DFT results

We ran DFT-PBEsol on the Hf-Fe-Ag compound HfFe$_{4}$Ag (F-43m, no. 216) and found that its lowest optical-branch frequency at the BZ center (negative for an imaginary mode) is 152.2 1/cm.

When Co2CuAl3 (P3m1) is calculated with EAM (force field), the lowest optical-branch frequency at the BZ center (negative for an imaginary mode) is 64.43 1/cm.